First-principles data

Task: estimate the r2SCAN+rVV10 result for one Zr atom on free-standing monolayer 1H-MoTe2 with O in place of one Te of the upper face (at the transition state for passing through) (remark: the spin state depends on the k-mesh).
Answer: Zr magnetic moment (Hirshfeld) 0.71 μ_B and total spin moment of the cell 0.0 μ_B